compound	symmetry	case	theory	remark	result
ZrIr₂Pt	P4/mmm	neutral missing Pt atom (VPt), 32-site supercell	TM	-	density of electronic states g(E) within roughly 0.4 eV on either side of the Fermi level 0.616 states/eV per atom
Y₄Zn₃In	R3̄m	neutral missing Zn atom (VZn) (8-fold site), 32-site supercell	DFT-PBEsol	-	density of electronic states g(E) within roughly 0.4 eV on either side of the Fermi level 0.878 states/eV per atom
Ti6WO12	R-3	(11-20) surface, 9.0 Å film	DFT-r2SCAN	-	work function 3.79 eV
CoPtNiAl	R3m	-	DFT-PBEsol	-	density of electronic states g(E) within roughly 0.2 eV on either side of the Fermi level 1.155 states/eV per atom; average Fermi velocity 2.428 10⁵ m/s; spin polarisation in the vicinity of the Fermi level -46.13 %; G_VRH 85.46 GPa; VRH-averaged elastic modulus E 224.1 GPa; stiffness matrix element C11 320.0 GPa
MoAl₂	Cmcm	neutral O in an interstitial position (Oᵢ), 36-site supercell	HISS	-	density of electronic states g(E) within roughly 0.4 eV on either side of the Fermi level 0.148 states/eV per atom
CaTi₂InGa₃	Fmm2	-	DFT-PBEsol	-	density of electronic states g(E) within roughly 0.4 eV on either side of the Fermi level 0.762 states/eV per atom; G_VRH 49.72 GPa; VRH-averaged elastic modulus E 125.0 GPa; ω_max(Γ) of the simulation cell 263.2 1/cm; ΔE_mix vs. I4/mmm CaTi₂Ga₄ and I4/mmm CaTi₂In₄ 20.04 meV atom⁻¹; ν_VRH 0.257
Pt₅SSe₅Te₄	P3m1	Br on the Se site (BrSe) (site 2 of 5), 1 out of 15	r2SCAN+D3(BJ)	-	energy of substitution 0.46 eV
BaCuZn2	R-3m	(11-20) surface, 4.3 Å film	DFT-HSE06	-	theoretical electronic band gap 0.00 eV
Y₃GaSi₃	Imm2	neutral Ga-on-Si antisite defect (GaSi) (3-fold site), supercell size: 35 atoms, reference: pure elements	DFT-PBEsol	-	formation energy 0.05 eV
KAgF5	-	(100) film, about 13 Å thick (on the ordered crystal's own axes), with Br for the outermost F	DFT-HSE06	-	work function 8.01 eV
IrBiSe(0 1 0) slab	P2₁/c	t_film = 9.5 Å	DFT (LDA)	-	work function 4.73 eV
La₂Y₄Sn₃O₂(1 0 1) slab	I4/mmm	t_film = 9.1 Å	vdW-DF2	doubtful: it includes the strain energy of another functional's geometry	surface energy 0.91 J/m²
Fe₄Pt₄Ni₅	P1̄	neutral Pt-on-Fe antisite defect (PtFe), 26-site supercell	DFT-r2SCAN	-	average displacement of first-nearest-neighbor atoms away from the defect site 0.031 Å; largest host-atom relaxation distance 0.143 Å
BaScAu(1 0 0) slab	P4/nmm	t_film = 9.6 Å	rev-vdW-DF2	-	work function 2.67 eV
AcSCl(1 1 0) slab	F4̄3m	t_film = 22.1 Å	r2SCAN+rVV10	-	theoretical minimum direct band gap 3.503 eV
BiTe₂	C2/m	nanosheet, 1L nanosheet	r2SCAN+rVV10	-	electron effective mass m* 0.19 m_0
Hf8C4N3	C2/m	neutral O interstitial, 30-atom cell	HISS	-	density of electronic states g(E) within roughly 0.4 eV on either side of the Fermi level 0.186 states/eV per atom
SnSi7C8	C2	Ge substituting for C (site 1 of 4), 1 in 24	DFT-PBEsol	doubtful: the cell isn't fully relaxed	energy of substitution 3.26 eV
Sc₂CoSi₂	P4/mbm	neutral missing Si atom (VSi), 30-site supercell	DFT-r2SCAN	-	density of electronic states g(E) within roughly 0.4 eV on either side of the Fermi level 0.746 states/eV per atom
Ge₂SeO₃	P2₁	-	DFT-HSE06	-	formation energy per atom -1.31 eV atom⁻¹
Mo₂NiAl₅	P4/mmm	neutral missing Ni atom (VNi), supercell size: 32 atoms, reference: pure elements	DFT (LDA)	doubtful: it includes the strain energy of another functional's geometry	formation energy 1.56 eV
RbAgSe₃	C2/c	-	PBEsol+D3(BJ)	-	theoretical maximum bandgap in the neighbourhood of the Fermi energy 0.516 eV; theoretical HOMO-LUMO energy gap ΔEHL 0.516 eV
A15 V3Ir	Pm-3n	Pb substituting for Ir, 25% Pb	r2SCAN+rVV10	-	density of electronic states g(E) within roughly 0.4 eV on either side of the Fermi level 0.937 states/eV per atom
HfTiBi	Pnma	neutral missing Bi atom (VBi), supercell size: 24 atoms, reference: pure elements	SOGGA11	doubtful: it includes the strain energy of another functional's geometry	formation energy 2.13 eV